NaCs3H4 (Pmmm) by PET-OMat-S (machine-learned potential) => min. optical phonon freq. at Γ (imag. as negative) -324.9 cm^-1
Al6As5Sb (Cm) by GFN1-xTB (tight binding) => min. optical phonon freq. at Γ (imag. as negative) -34.83 cm^-1
vacancy-ordered double perovskite cesium tin(IV) chloride by PET-OMAD-S+D3(BJ) (machine-learned potential) => min. optical phonon freq. at Γ (imag. as negative) 55.29 cm^-1
Ru2AsSi (Fm-3m) by SevenNet-l3i5 (machine-learned potential) => min. optical phonon freq. at Γ (imag. as negative) 103.0 cm^-1